Mg on the Sr site in trigonal SrMg2Sb2 in P-3m1, no. 164 (growth conditions giving the lowest defect formation energy) was studied in r²SCAN+rVV10 with HSE06 band edges, where its formation energy with Fermi level in mid gap equals 0.41 eV. A substitutional Li impurity at the Ga site in wurtzite GaN (growth conditions giving the lowest defect formation energy) was studied in r²SCAN with HSE06 band edges (remark: further charges may be stable), where its formation energy with Fermi level in mid gap equals 3.15 eV.